First-principles data

Crystal; Space group; System; Theory; Remark; Result
the gas-phase ion-pair formation e⁻ + SiH3(dmp) → SiH3⁻ + dmp⁺ (rearranged) + e⁻; -; dmp: 3-dimethylaminopropyl; ωB97M-V//ωB97X-D3(BJ); not checked against measurements; thermodynamic threshold energy at 0 K 7.21 eV
layered h-AlN (constrained flat) with 33.3% Sc on the cation sublattice and the dopants successively filling adjacent c-planes; -; supercell of Al32Sc16N48, σij = 0 for all components; DFT (r2SCAN); -; "a lattice parameter 3.470 Å; unit-cell dimension along the c axis 4.222 Å"
Al2O3/Si(001); -; "O atom (bonded to 1 Si at 1.61 Å and 1 Al at 1.69 Å with an angle of 145°; 0.5 Å into the amorphous Al2O3 from the interface) in a stack"; HSE06 ΔSCF; "atoms' shifts narrowly missed their lab check; one small model of the interface"; O 1s BE shift (reference: mean peak position inside the amorphous Al2O3 film) -0.83 eV
zinc-blende InAs; F-43m; Li on In's site, charge -2; HSE06 (partly with r²SCAN force constants) + T-matrix; "not checked against measurements; the defect's scattering is probably a little low; a weak resonance can come from the cell's size; the change in the bonds probably reaches beyond the atoms calculated"; resonant frequency of phonon–defect scattering 2.5 THz
Ir (iridium); Fm-3m; P(i) defect, lowest-energy site, P coordinated by 6 Ir, relative to gas-phase P2; r²SCAN+rVV10 on rescaled r²SCAN geometries; "not checked against measurements; the small cell strains the interstitial, raising its energy"; "energy of solution ΔE_sol (ZPE not included) 2.27 eV; solution energy E_sol with r²SCAN ZPE 2.34 eV"
an adlayer of C2H5 on Al-terminated Al3Ti(110); -; 1.4 nm² cell; rev-vdW-DF2; "the surface itself rearranges; at best metastable in rev-vdW-DF2; may be far too high, as forms that rebuild the surface were set aside"; "work function Φ at 7.1 nm⁻² 4.22 eV; work function Φ at 10.0 nm⁻² 3.95 eV"
gas-phase reaction TiEt(OMe)3 → Ti(OMe)3 + Et; -; -; a collision-limit estimate on ωB97M-V//PBE0-D3(BJ); not checked against measurements; "upper limit of log10 k∞ (k∞ in s⁻¹) at 200 °C -2.2; upper limit of log10 k∞ (k∞ in s⁻¹) at 300 °C 1.9; upper limit of log10 k∞ (k∞ in s⁻¹) at 400 °C 4.8"
α-cristobalite SiO2(101) surface with 4.9 single silanol groups/nm²; -; reaction O-H* + NbCl5 → O-NbCl4* + HCl (first ligand exchange), 1.63 nm² supercell; HSE06-D3(BJ)//r²SCAN+rVV10 with a CCSD(T) cluster correction; r2SCAN+rVV10 missed its lab check on barriers; "reaction barrier with respect to the adsorbed initial state 0.58 eV; ETS relative to the separated reactants -0.58 eV; reverse barrier (from an intermediate) 0.52 eV; effective barrier with desorption included (largest climb from any state to a later one along the reaction path) 0.58 eV"
amorphous Al2O3 with 7.2 OH per nm²; -; "MoO2Cl2 adsorbed on a full inhibitor layer of pyridine (bound by pyridine → pyridine*; 0.9 per nm²), 1.11 nm² cell"; transition-state theory on rev-vdW-DF2//r²SCAN+rVV10; "not checked against measurements; one patch of a glass that a learned potential made; the slab has a lower form; with estimated vibrations"; "Arrhenius activation energy of molecular desorption at 400 °C 1.33 eV; 250 °C rate constant for desorption as the intact molecule, as log10(k/s⁻¹) 4.4; 400 °C rate constant for desorption as the intact molecule, as log10(k/s⁻¹) 7.3; 550 °C rate constant for desorption as the intact molecule, as log10(k/s⁻¹) 9.1"
the reaction SiCl3N(CH3)2* → SiCl2N(CH3)2* + Cl* on Si-terminated TaSi2(10-12); -; -; harmonic transition-state theory on optB88-vdW//rev-vdW-DF2; the same calculation in rev-vdW-DF2 missed its lab check on barriers; "log10 of the forward rate constant in s⁻¹ at 200 °C 4.3; log10 of the forward rate constant in s⁻¹ at 300 °C 5.6; log10 of the forward rate constant in s⁻¹ at 400 °C 6.5; log10(k_rev/s⁻¹) at 300 °C, per site at unit coverages -4.3; log10 of the probability of reaction per surface impingement from the gas at 300 °C -5.2"
SiBCN glass (H atomic fraction 8%, model stoichiometry Si28B24N54C8H10); -; reaction Si-N + H2O → Si-OH + H-N of one molecule with one Si-N bond, at one 1.71 Å bond picked as typical, with the attacked Si bonded to 3 N and 1 C, and the leaving N to 1 H and 2 Si at angles of 114° and 128° to the bond, before the molecule comes; r²SCAN+rVV10; the glass is a bond-switching model; "net Bader charge of the silicon atom under attack 3.03 e; Bader charge on the leaving N atom -2.01 e"
zinc blende GaN co-doped with 25% Ca and 25% Ti on the cation sites; -; relaxed lattice parameters and positions (zero stress), one Ga24Ca12Ti12N48 SQS, no configurational averaging; HSE06 on r²SCAN+rVV10 geometries; this method missed its lab check; calculated band gap (counting any defect levels) 2.05 eV